At the B3LYP-D4/C-PCM with no outer waters level, [Ni(C3H4N2)(OH)(H2O)4]+ in aqueous media (octahedral, triplet, ligand bound by 1 ring N, protonated at ring N; ligand, in any protonation state: imidazole) shows a Ni–N(ring) bond length of 2.045 Å, a Ni–OOH distance of 2.007 Å, a shortest nickel–water bond length of 2.135 Å and a longest Ni–O(aqua) distance of 2.189 Å.
At the B3LYP-D4/C-PCM with no outer waters level, the [Ni(C3H4N2)(H2O)5]²⁺ complex in water (octahedral, triplet, ligand bound by 1 ring N, protonated at ring N; ligand, in any protonation state: pyrazole) shows a Ni–N(ring) bond length of 2.041 Å, a shortest nickel–water bond length of 2.096 Å and a longest Ni–O(aqua) distance of 2.110 Å.
At the B3LYP-D4/C-PCM with no outer waters level, aqueous [Ni(C2H2N3)(H2O)5]⁺ (octahedral, triplet, ligand bound by 1 ring N; ligand, in any protonation state: 1,2,4-triazole) shows a Ni–N(ring) bond length of 2.021 Å, a shortest nickel–water bond length of 2.105 Å and a longest Ni–O(aqua) distance of 2.117 Å.
According to B3LYP-D4/C-PCM with no outer waters, the [Ni(C10H8N2)(H2O)4]²⁺ complex in water (octahedral, triplet, ligand bound by 2 ring N; ligand, in any protonation state: 2,2′-bipyridine) has a Ni–N(ring) bond length of 2.054 Å, a shortest nickel–water bond length of 2.114 Å and a longest Ni–O(aqua) distance of 2.121 Å.